First-principles data

| formula | space group | case | functional | remark | result |
|---|---|---|---|---|---|
| Ni3AlSi2 | P6/mmm | (11-21) surface, no spin | r2SCAN meta-GGA | - | surface energy γ 1.92 J m-2 |
| Li₁₅Mn₄O(PO₄)₃P₄ | P2 | (001) face | r2SCAN meta-GGA | - | surface energy γ 0.65 J m-2 |
| Sr2V5O9 | P4/mmm | - | r2SCAN meta-GGA | the magnetic order is undecided | magnetic moment 0.01 μB/atom |
| Ge₂Bi₅ | P3 | - | r²SCAN+rVV10 | the magnetic order is undecided | magnetic energy difference ΔE = E_other − E_FM (lowest-energy other order) 0.0 meV per magnetic atom |
| NiAlAsSe | P-3m1 | - | r²SCAN+rVV10 | - | cell volume per atom 18.6 Å3/atom |
| Fe₆CoRhPt | P-3m1 | (01-11) face | r2SCAN meta-GGA | - | surface energy γ 2.43 J m-2 |
| Sr5GeAs2 | Cmcm | - | r2SCAN meta-GGA | - | cell volume per atom 32.7 Å3/atom |
| YFeC2 | Amm2 | - | r2SCAN meta-GGA | - | bulk elastic modulus 153 GPa |
| Zn4TiO5 | P63/mmc | - | r²SCAN+U | - | theoretical density 5.34 g/cm^3; energy relative to competing phases 207 meV per atom; electronic DOS g(E_F) 0.14 per eV per atom |
| Hf2Ta4Co6Si | R-3m | - | r2SCAN meta-GGA | - | cell volume per atom 13.8 Å3/atom |
| CoBe₂ | P6/mmm | non-spin-polarized | r2SCAN meta-GGA | - | calculated band gap 0.00 eV |
| Y₂CoSe₂F₄ | P3m1 | - | r²SCAN+rVV10 | - | cell volume per atom 15.7 Å3/atom |